HSE03 predicts that Rh1 Sc1 Ti1 (P6̄2m, #189) has a computed electronic band gap of 0.00 eV.

DFT (LDA) predicts that Na2Li2SnO4 (C2/m) (-1.5% uniaxial strain along [100]) has a computed electronic band gap of 2.20 eV.

DFT-HSE06 gives Ag3 P1 Y1 (P4mm, #99) (on the lattice of YPt3P) a computed electronic band gap of 0.00 eV.

When unstrained HfO2 (amorphous) is measured, the band gap is 5.7 eV (electron energy loss spectroscopy). PBE0 gives anatase hafnium oxide (I4₁/amd, #141) (-2% uniaxial strain along [001]) a computed electronic band gap of 6.73 eV.

DFT-r2SCAN gives SbAuNiSn (P3m1) a computed electronic band gap of 0.00 eV.

Experiment gives unstrained O9 Sr4 Ta2 (cubic) a band gap of 4.81 eV (powder). r2SCANh+SOC predicts that O9 Sr4 Ta2 (P6₃/m, #176) (on the lattice of Ca4Ta2O9) has a computed electronic band gap of 5.86 eV.

DFT-PBEsol predicts that Li2SiS3 (Cmc21) (at 6 GPa) has a computed electronic band gap of 2.93 eV.

DFT-HSE06 gives O3 Pt1 Sr1 (Imma, #74) (+2% biaxial strain in the (100) plane, other dimensions held) a computed electronic band gap of 1.39 eV.